| compound | functional | result |
|---|---|---|
| hexagonal Cr2AlC(0001)/tetragonal W5Si3(110) | r2SCAN+rVV10 | work of separation (WoS) 5.69 J/m²; smallest cross-interface atomic separation 2.49 angstrom; Φ(Cr2AlC) − Φ(W5Si3) 0.0671 eV |
| fcc Pt(110)/AlB2-type YSi2(11-20) | r2SCAN+rVV10 | work of separation (WoS) 4.38 J/m²; smallest cross-interface atomic separation 2.28 angstrom; Φ(Pt) − Φ(YSi2) 1.63 eV |